Computed values

crystal	system	functional	remark	total energy relative to the ferroelectric orthorhombic phase (Pca21) [meV per formula unit]
antipolar Pbca ZrO$_{2}$ co-doped with 6.25% Sc on the cation sublattice and 3.12% Cl on the anion sublattice	stress-free, one quasi-random Zr30Sc2O62Cl2 cell	r2SCAN+rVV10	not checked against measurements	-17.1
monoclinic (P21/c) Hf0.5Zr0.5O2 with Sr on 3.12% of the cation sites, compensating vacancies on 1.56% of the O sites and uncompensated vacancies on 1.56% of the O sites	stress-free, one quasi-random Zr16Hf15SrO62 cell	HSE06 on r2SCAN+rVV10 geometries	not checked against measurements	-46.9
Ca/Nb co-doped orthorhombic Pbcn HfO$_{2}$ with 6.25% Ca and 12.5% Nb on the cation sites	stress-free, one quasi-random Hf26Nb4Ca2O64 cell	r2SCAN+rVV10	not checked against measurements	51.0
antipolar orthorhombic (Pbca) HfO$_{2}$ with La on 12.5% of the cation sites and compensating vacancies on 3.12% of the O sites, the dopants filling adjacent cation planes in turn normal to the polar phase's b axis	stress-free, Hf28La4O62 cell	r2SCAN	not checked against measurements	-10.0
non-polar orthorhombic (Pbcn) HfO2 with S on 3.12% of the anion sites	stress-free, Hf32O62S2 cell	r2SCAN+rVV10	not checked against measurements	31.6
tetragonal (P42/nmc) Hf0.5Zr0.5O2 with Al on 6.25% of the cation sites and Cl on 3.12% of the anion sites	stress-free, one quasi-random Hf15Zr15Al2O62Cl2 cell	r2SCAN+rVV10	this method missed its lab check	28.2
tetragonal (P42/nmc) ZrO$_{2}$:La,Cl with La at a cation-site fraction of 3.12% and Cl at an anion-site fraction of 1.56%	stress-free, one quasi-random Zr31LaO63Cl cell	LDA	the same calculation in r2SCAN+rVV10 missed its lab check	28.8
tetragonal (P42/nmc) ZrO$_{2}$:Y,Cl with Y at a cation-site fraction of 6.25% and Cl at an anion-site fraction of 3.12%	stress-free, one quasi-random Zr30Y2O62Cl2 cell	PBEsol	the same calculation in r2SCAN+rVV10 missed its lab check	27.3
non-polar orthorhombic (Pbcn) HfO2 with Sc on 3.12% of the cation sites and P on 3.12% of the cation sites	stress-free, one quasi-random Hf30ScPO64 cell	r2SCAN	not checked against measurements	19.9
Si-doped t-Hf$_{0.5}$Zr$_{0.5}$O$_{2}$ (P42/nmc) with 6.25% cation substitution and 1.56% of O sites vacant, the vacancies left uncompensated	stress-free, one quasi-random Hf15Zr15Si2O63 cell	LDA	the same calculation in r2SCAN+rVV10 missed its lab check; the tetragonal cell is distorted, and is tetragonal only on average	-20.3
tetragonal polymorph of ZrO$_{2}$ (P42/nmc) with 6.25% of its cation sites taken by Sc and 3.12% by W	stress-free, one quasi-random Zr29Sc2WO64 cell	PBEsol	the same calculation in r2SCAN+rVV10 missed its lab check	23.4
P21/c HfO$_{2}$ co-doped with 12.5% Y and 6.25% Ti on the cation sublattice, charge-compensated by vacancies on 3.12% of O sites	stress-free, one quasi-random Hf26Y4Ti2O62 cell	PBEsol	not checked against measurements; the polar phase is strongly distorted	-37.7
non-polar orthorhombic (Pbcn) HfO2 with N on 1.56% of the anion sites and H on 1.56% of the anion sites	stress-free, Hf32O62NH cell	HSE06 on r2SCAN+rVV10 geometries	not checked against measurements	11.6
Mg/Nb co-doped orthorhombic Pbcn HfO$_{2}$ with 3.12% Mg and 6.25% Nb on the cation sites	stress-free, one quasi-random Hf29Nb2MgO64 cell	PBEsol	not checked against measurements	52.4
monoclinic (P21/c) ZrO2 with Ge on 3.12% of the cation sites and Ce on 3.12% of the cation sites	stress-free, one quasi-random Zr30GeCeO64 cell	r2SCAN+rVV10	not checked against measurements	-24.2
monoclinic (P21/c) ZrO2 with Sc on 9.38% of the cation sites and V on 9.38% of the cation sites	stress-free, one quasi-random Zr26Sc3V3O64 cell	HSE06 on r2SCAN+rVV10 geometries	not checked against measurements	-48.4